Calculated properties

Within DFT (LDA), BiSeI (Pnma, #62) (+1.6% uniaxial strain along [010], other dimensions held) (remark: doubtful) is found to have a hole conductivity effective mass (directional harmonic mean) of 0.690 m0.
Sc₂GaAlO₆ (scandium gallium aluminum oxide) (P6̄m2, #187) (-3.6% biaxial strain in the (0001) plane) was studied in DFT-PBEsol, where its hole conductivity effective mass (directional harmonic mean) equals 1.294 m0, its E(ε) − E(0) equals 33.76 meV/atom and its half-trace of the in-plane stress tensor (compression negative) equals -14.82 GPa.